formula, symmetry, system, functional, net p spin on the atom (in its PAW sphere) [electrons]
β-Ga2O3, C2/m, "Mg on Ga's site next to interstitial H, charge +1, spin 1/2, on the Ga site with 6 O at a mean 2.00 Å, about C1 symmetry, nucleus: O with 2 Ga at 1.92 to 2.11 Å and 1 Mg at 2.13 Å, with the most spin", HSE, 0.697